| formula | space group | functional | mean density of states in a window of roughly ±0.4 eV centred on E_F [states/eV per atom] |
|---|---|---|---|
| Ga₂Al₆N₅P₃ | Cm | DFT-LDA | 0.091 |